Computed values

| Crystal | Symmetry | Case | Functional | Calculated minimum direct energy gap [eV] |
|---|---|---|---|---|
| C2HgN2Se2 | P21/c | -3% uniaxial strain along [010], other dimensions held | HSEsol | 3.269 |